DFT results

Q: What does PET-OMat-S (machine-learned potential) give for monoclinic Cd₂SiGeP₂Bi₂ in No. 5?
A: The G_Hill is 17.73 GPa, the E_VRH is 46.96 GPa, the highest zone-center phonon frequency of the computed cell is 389.2 cm^-1, the CdGePBi–CdSiPBi mixing energy (I212121 endmembers as reference) is -0.783 meV per atom, the ν_VRH is 0.324 and the longitudinal acoustic velocity (polycrystalline average) is 3.400 km/s.

Task: estimate the PET-OMat-S (machine-learned potential) result for La2PtAg in P4/mmm.
Answer: G_Hill 10.13 GPa, E_VRH 28.76 GPa, C11 82.62 GPa, C12 52.22 GPa, C13 48.14 GPa and C33 72.84 GPa

Q: What does PET-OMAD-S (machine-learned potential) give for orthorhombic CuAu₇ in No. 69?
A: The G_Hill is 21.85 GPa, the E_VRH is 62.72 GPa, the ν_VRH is 0.435, the longitudinal acoustic velocity (polycrystalline average) is 3.230 km/s, the shear sound speed (polycrystalline) is 1.092 km/s and the Debye temperature (elastic) is 145.7 K.

Task: estimate the PET-OMat-S (machine-learned potential) result for ZrTi2Co6Sn3 in Immm.
Answer: G_Hill 86.06 GPa, E_VRH 216.8 GPa, highest zone-center phonon frequency of the computed cell 241.3 cm^-1, ZrCo₂Sn–TiCo₂Sn mixing energy (Fm-3m endmembers as reference) 9.625 meV per atom, ν_VRH 0.260 and longitudinal acoustic velocity (polycrystalline average) 5.582 km/s

Q: What does PET-OMat-S (machine-learned potential) give for tetragonal ZnTiZr₄ in No. 123?
A: The G_Hill is 30.99 GPa, the E_VRH is 83.30 GPa, the C11 is 124.2 GPa, the C12 is 59.79 GPa, the C13 is 80.32 GPa and the C33 is 111.7 GPa.

Task: estimate the PET-OMAD-S (machine-learned potential) result for tetragonal Mo₃Nb in No. 123.
Answer: G_Hill 81.29 GPa, E_VRH 218.2 GPa, C11 388.6 GPa, C12 151.8 GPa, C13 152.5 GPa and C33 382.8 GPa

Q: What does MACE-MPA-0 (machine-learned potential) give for monoclinic Ta₂GaAlCa₂O₁₀ in No. 5 (remark: doubtful: the cell is unstable against strain in DFT)?
A: The G_Hill is 44.62 GPa, the E_VRH is 116.5 GPa, the ν_VRH is 0.305, the longitudinal acoustic velocity (polycrystalline average) is 5.403 km/s, the shear sound speed (polycrystalline) is 2.860 km/s and the Debye temperature (elastic) is 401.8 K.

Task: estimate the EAM (force field) result for hexagonal Al₂Ag₃Au₃ in No. 189.
Answer: G_Hill 14.02 GPa, E_VRH 40.15 GPa, C11 104.5 GPa, C12 96.22 GPa, C13 78.90 GPa and C33 178.0 GPa

Task: estimate the MACE-MPA-0 (machine-learned potential) result for TiVCr4 in F-43m.
Answer: G_Hill 60.25 GPa, E_VRH 162.8 GPa, C11 244.6 GPa, C12 151.0 GPa, C44 71.33 GPa and ν_VRH 0.351

Task: estimate the SevenNet-l3i5 (machine-learned potential) result for trigonal Al₃MnTiZrHf in No. 156.
Answer: G_Hill 46.16 GPa, E_VRH 122.3 GPa, highest zone-center phonon frequency of the computed cell 522.1 cm^-1, ν_VRH 0.325, longitudinal acoustic velocity (polycrystalline average) 5.377 km/s and shear sound speed (polycrystalline) 2.739 km/s

Q: What does MACE-MPA-0 (machine-learned potential) give for TaNbW6 in P4/mmm?
A: The G_Hill is 130.0 GPa, the E_VRH is 346.9 GPa, the C11 is 511.0 GPa, the C12 is 296.8 GPa, the C13 is 235.3 GPa and the C33 is 572.9 GPa.

Q: What does PET-OMat-S+D3(BJ) (machine-learned potential) give for tetragonal AlInCu₂Te₄ in No. 82?
A: The G_Hill is 19.95 GPa, the E_VRH is 53.24 GPa, the C11 is 69.22 GPa, the C12 is 45.30 GPa, the C13 is 45.80 GPa and the C33 is 69.09 GPa.

Q: What does MACE-MPA-0 (machine-learned potential) give for tetragonal NbTi₃Zr₄Ge₄ in No. 121?
A: The G_Hill is 69.13 GPa, the E_VRH is 176.8 GPa, the highest zone-center phonon frequency of the computed cell is 274.3 cm^-1, the ZrTiGe–ZrNbGe mixing energy (P4/nmm endmembers as reference) is -6.667 meV per atom, the ν_VRH is 0.279 and the longitudinal acoustic velocity (polycrystalline average) is 5.774 km/s.

Q: What does MACE-MPA-0 (machine-learned potential) give for FeCo2PdN in P4/mmm?
A: The G_Hill is 89.87 GPa, the E_VRH is 232.0 GPa, the C11 is 310.7 GPa, the C12 is 130.1 GPa, the C13 is 121.5 GPa and the C33 is 297.9 GPa.

Q: What does MACE-MPA-0 (machine-learned potential) give for K2MgSnS4 in I-42m?
A: The G_Hill is 14.08 GPa, the E_VRH is 35.72 GPa, the C11 is 45.89 GPa, the C12 is 16.43 GPa, the C13 is 7.65 GPa and the C33 is 79.02 GPa.

Q: What does PET-OMat-S+D3(BJ) (machine-learned potential) give for Cs2TeCl4Br2 in I4/mmm?
A: The G_Hill is 7.15 GPa, the E_VRH is 17.92 GPa, the C11 is 20.72 GPa, the C12 is 6.24 GPa, the C13 is 9.17 GPa and the C33 is 17.99 GPa.

Task: estimate the MACE-MPA-0 (machine-learned potential) result for monoclinic Ag₈AuCu₃ in No. 12.
Answer: G_Hill 26.01 GPa, E_VRH 71.42 GPa, highest zone-center phonon frequency of the computed cell 169.0 cm^-1, ν_VRH 0.373, longitudinal acoustic velocity (polycrystalline average) 3.514 km/s and shear sound speed (polycrystalline) 1.581 km/s

Task: estimate the SevenNet-l3i5 (machine-learned potential) result for monoclinic ordered Si₀.₅Ge₀.₁₂₅Sn₀.₃₇₅ in No. 8.
Answer: G_Hill 25.83 GPa, E_VRH 68.23 GPa, ν_VRH 0.321, Vickers hardness (empirical model) 3.900 GPa, longitudinal acoustic velocity (polycrystalline average) 4.752 km/s and shear sound speed (polycrystalline) 2.441 km/s

Task: estimate the SevenNet-0 (machine-learned potential) result for tetragonal ordered K₁.₅Na₀.₅Se in No. 115.
Answer: G_Hill 5.67 GPa, E_VRH 15.44 GPa, C11 26.47 GPa, C12 16.88 GPa, C13 12.22 GPa and C33 30.54 GPa

Task: estimate the PET-OMat-S (machine-learned potential) result for Mo4Si2CN in P-3m1.
Answer: G_Hill 71.18 GPa, E_VRH 192.8 GPa, C11 267.4 GPa, C12 163.8 GPa, C13 207.5 GPa and C33 351.0 GPa

Q: What does PET-OMat-S (machine-learned potential) give for rhombohedral Sr₄As₂BrI in No. 166?
A: The G_Hill is 15.45 GPa, the E_VRH is 38.51 GPa, the C11 is 53.26 GPa, the C12 is 15.33 GPa, the C13 is 14.33 GPa and the C33 is 36.95 GPa.

Task: estimate the PET-OMat-S (machine-learned potential) result for tetragonal AlCu₂Rh in No. 99.
Answer: G_Hill 59.45 GPa, E_VRH 158.3 GPa and ν_VRH 0.332

Task: estimate the PET-OMat-S (machine-learned potential) result for tetragonal KNa₂PS₄ in No. 121.
Answer: G_Hill 8.76 GPa, E_VRH 23.31 GPa, C11 47.94 GPa, C12 14.09 GPa, C13 16.23 GPa and C33 25.81 GPa

Task: estimate the PET-OMAD-S (machine-learned potential) result for trigonal Hg₄Be₂Se₅Te in No. 156.
Answer: G_Hill 15.34 GPa, E_VRH 41.85 GPa, C11 59.84 GPa, C12 39.77 GPa, C13 41.28 GPa and C33 117.1 GPa

Q: What does GFN1-xTB (tight binding) give for orthorhombic ordered GaP₀.₂As₀.₈ in No. 44?
A: The G_Hill is 30.73 GPa, the E_VRH is 78.53 GPa, the ν_VRH is 0.278, the Vickers hardness (empirical model) is 4.640 GPa, the longitudinal acoustic velocity (polycrystalline average) is 4.580 km/s and the shear sound speed (polycrystalline) is 2.540 km/s.

Task: estimate the PET-MAD-S 1.6 (machine-learned potential) result for Ga3AlNSbAs2 in Pm.
Answer: G_Hill 40.90 GPa, E_VRH 103.7 GPa, highest zone-center phonon frequency of the computed cell 526.2 cm^-1, Ga₃AlNAs₃–Ga₃AlNSb₃ mixing energy (Pm endmembers as reference) 19.17 meV per atom, ν_VRH 0.267 and longitudinal acoustic velocity (polycrystalline average) 4.949 km/s

Task: estimate the MACE-MPA-0 (machine-learned potential) result for ZnIrF6 in R-3.
Answer: G_Hill 20.99 GPa, E_VRH 49.96 GPa, C11 48.05 GPa, C12 0.95 GPa, C13 23.97 GPa and C33 69.28 GPa

Q: What does DFT (LDA) give for orthorhombic AlGa₃As₂Sb₂ in No. 25?
A: The G_Hill is 37.88 GPa, the E_VRH is 94.82 GPa, the ν_VRH is 0.252, the Vickers hardness (empirical model) is 5.720 GPa, the longitudinal acoustic velocity (polycrystalline average) is 4.674 km/s and the shear sound speed (polycrystalline) is 2.693 km/s.

Task: estimate the SevenNet-0 (machine-learned potential) result for monoclinic Al₂SSe₂ in No. 8.
Answer: G_Hill 18.21 GPa, E_VRH 44.53 GPa, ν_VRH 0.223, longitudinal acoustic velocity (polycrystalline average) 3.942 km/s, shear sound speed (polycrystalline) 2.354 km/s and Debye temperature (elastic) 266.5 K

Task: estimate the PET-OMat-S+D3(BJ) (machine-learned potential) result for Cd3Be2S4Te in R3m.
Answer: G_Hill 17.11 GPa, E_VRH 47.01 GPa, C11 84.00 GPa, C12 44.15 GPa, C13 45.53 GPa and C33 130.3 GPa

Task: estimate the MACE-MPA-0 (machine-learned potential) result for orthorhombic Al₄AgNiIr₂ in No. 65.
Answer: G_Hill 53.09 GPa, E_VRH 144.1 GPa, ν_VRH 0.357, longitudinal acoustic velocity (polycrystalline average) 4.915 km/s, shear sound speed (polycrystalline) 2.319 km/s and Debye temperature (elastic) 323.5 K

Q: What does PET-OMat-S (machine-learned potential) give for tetragonal RuCo₂Si₂ in No. 139?
A: The G_Hill is 32.38 GPa, the E_VRH is 92.09 GPa, the C11 is 216.0 GPa, the C12 is 191.6 GPa, the C13 is 165.9 GPa and the C33 is 304.7 GPa.